Computed values

According to r2SCAN+rVV10 with HSE06 band edges, aluminum substituting for germanium (AlGe) in Hg2GeO4 [Fddd] (remark: further charges may be stable) has an acceptor ionization energy (0/1−) of 0.75 eV and a (0/1−) charge transition level below the CBM of 1.54 eV.